First-principles data

[r2SCAN+rVV10] InCdTiCl6 (space group P312): net moment = 0.11 μB per atom
[BEEF-vdW] Pd₅Cu₄ (space group I4/mmm, no. 139), V_Pd⁰ defect (next to 6 Cu and 6 Pd), 27-atom supercell, Cu-rich conditions (remark: doubtful: it includes the strain energy of another functional's geometry): defect formation energy = 0.64 eV
[r2SCAN+SOC] SrPt₆Ga₄ (space group P6̄m2, no. 187), Cᵢ⁰ defect, 33-atom supercell: density of states within about 0.4 eV of the Fermi level = 0.359 states/eV per atom
[r2SCAN+D3(BJ)] In₄Te₂SeS (space group R3m, no. 160), Sb_Te defect (site 1 of 2), substitution level 1/8: change in volume per atom = -0.780 %
[PET-MAD-S 1.6 (machine-learned potential)] Y5S6 (space group C2/m), neutral Y vacancy (site 3 of 3), 33-atom cell, S-rich: defect formation energy = -3.22 eV
[rVV10] Mo2SSeTe2 (space group P1), P substituting for Se, 1 in 6 (remark: doubtful): net spin moment of the cell = 0.407 μB, largest spin moment on one atom = 0.037 μB
[DFT (r2SCAN)] Ba₂SrLa₄O₉ (space group R3, no. 146) (remark: doubtful): hole mass (harmonic mean over directions) = 2.840 m_e
[DFT (PBEsol)] Zr₇C₃N₄ (space group Cm, no. 8), V_C⁰ defect (site 1 of 3), 42-atom supercell: density of states within about 0.4 eV of the Fermi level = 0.266 states/eV per atom